Simulation summary

OH-terminated amorphous SiO<sub>2</sub> (4.1 OH nm⁻²), C atom (in a molecule with no bond to the surface; bonded to N and 3 C) of intact adsorbed tBuNH2, coverage 0.69 per nm² | PBEsol ΔSCF on r²SCAN+rVV10 geometries (remark: not checked against measurements; one small patch, and a learned potential made the glass; the surface is metastable, as it has a lower form; at best metastable, as a reacted form is lower) | core-level C 1s binding-energy shift (relative to C bonded to N and 3 C in gaseous tBuNH2): -0.09 eV